formula; symmetry; method; lowest optical phonon at the zone centre (negative if imaginary) [cm⁻¹]
Mg3Au2Ag2 intermetallic; R-3m, #166; GGA-PBEsol; 51.64
Ta2NbCo9 intermetallic; R-3m, #166; MACE-MPA-0 (machine-learned potential); 87.32
ZrTi2Mn; P4/mmm; GGA-PBEsol; 113.7
C1 Fe2 Ge2 Sc1 Y1; Cm, #8; r²SCAN; 125.8
La3Rh2In3 intermetallic; P-62m, #189; PET-OMat-S (machine-learned potential); 49.16
As1 Cu2 S1 Se2; Cmc21, #36; GGA-PBEsol; 53.69
Co2NiAl3 intermetallic; P3m1, #156; PET-OMat-S (machine-learned potential); 79.41
Hf2CSe MAX phase; -; GGA-PBEsol; 74.37
Sr2Zn3 intermetallic; Cmce, #64; PET-MAD-S 1.6 (machine-learned potential); 24.93
ScHfZn2 intermetallic; Fm-3m, #225; PET-OMAD-S (machine-learned potential); 148.1
ZrTi2VN4 (zirconium titanium vanadium nitride); R-3m, #166; GGA-PBEsol; 151.7
Ba2VS4; I4/mmm; GGA-PBEsol; 71.01
Y5PdAl4 intermetallic; P4/mmm, #123; GGA-PBEsol; 57.56
Au5Ga2Ge2 (gold gallium germanide); C2/m, #12; PET-OMAD-S (machine-learned potential); 37.86
Bi1 Sb3 Se6; P21/m, #11; GGA-PBEsol; 22.92
SrPdGa2 intermetallic; R-3m, #166; PET-MAD-S 1.6 (machine-learned potential); 43.62
TiCoAl; I4mm; GGA-PBEsol; 192.7
NbPo2H; R3m; PET-MAD-S 1.6+D3(BJ) (machine-learned potential); 70.18
InPd4Sb3 (indium palladium antimonide); Imm2, #44; MACE-MPA-0 (machine-learned potential); 56.42
Nb3Se2 (niobium selenide); I4/mmm, #139; LDA; 61.23
Ti2Mo2Ru intermetallic; I4/mmm, #139; PET-MAD-S 1.6 (machine-learned potential); 115.4
Ti2NbAl3 intermetallic; P-3m1, #164; GGA-PBEsol; 97.44
RhPt2Zn intermetallic; R-3m, #166; MACE-MPA-0 (machine-learned potential); 52.55
Pb3 S1 Se2; C2/c, #15; GGA-PBEsol; 34.92